Calculated properties

compound  case  method  remark  Mo 3d5/2 binding energy (referenced to the Fermi level, calibrated to one measured line) [eV]  Mo 3d5/2 relative binding energy (substrate line set to zero) [eV]
pristine molybdenum (110) substrate  surface Mo atom (bonded to 10 Mo, and to N of the adsorbate; 0.1 Å above the adsorbate-free surface's top heavy atom) beside intact adsorbed SiH3(NMe2), coverage = 0.89/nm2  PBEsol ΔSCF on r2SCAN+rVV10 geometries  its lab check passed, but had no case like this; at best metastable, as a reacted form is lower  227.83  -0.07